DFT results

According to r2SCAN meta-GGA, monoclinic Au6Zn5Sn [P2/m] has an imaginary part of the interband dielectric function at 0.5 eV of 136, an imaginary part of the interband dielectric function at 0.75 eV of 82, an imaginary part of the interband dielectric function at 1 eV of 48, an imaginary part of the interband dielectric function at 1.25 eV of 29, an imaginary part of the interband dielectric function at 1.5 eV of 20 and an imaginary part of the interband dielectric function at 2 eV of 16. At the r2SCAN+rVV10 level, tetragonal BaMgSb2 [P4/nmm] shows a reflectivity for light of wavelength 450 nm of 34 %, a reflectivity for light of wavelength 550 nm of 25 %, a reflectivity for light of wavelength 633 nm of 19 % and a reflectivity for light of wavelength 650 nm of 19 %.